First-principles data

Within GGA-PBE, a neutral Y vacancy in Y3TlZnP4 [P-43m] (36-atom cell) is found to have a mean outward shift of the defect site's first shell of neighbours of 0.243 Å and a largest shift of a host atom of 0.253 Å.
Within DFT-LDA, a sheet of Sb2Te2Se is found to have a calculated band gap of 0.7 eV.
Within LAK, a (001)-oriented surface of Sc2AlN3 [Cmcm, #63] (4.3 Å film) is found to have a calculated band gap of 1.7 eV.
Within PBE+D3(BJ), a two-dimensional crystal of HfSeTe [P-3m1, #164] (1 layer) is found to have a cleavage energy of 0.5 J/m².
HfZr2Ni3Al3 [Amm2, #38] was studied in GGA-PBEsol, where its energy of formation equals -0.7 eV per atom.
Within r²SCAN, Ge incorporated on the Ti sublattice in ordered Hf0.5Ti0.5N [Pmmn, #59] (1 in 8) is found to have a substitution energy of 5.9 eV.
Within revTPSS, a (001)-oriented surface of BiAlO3 [C2/m, #12] (13.5 Å film) (remark: doubtful: it includes the strain energy of another functional's geometry) is found to have a surface energy of 0.4 J/m².
Within DFT-LDA, a two-dimensional crystal of SnPbSe2 (remark: doubtful) is found to have an electron affinity of 3.3 eV.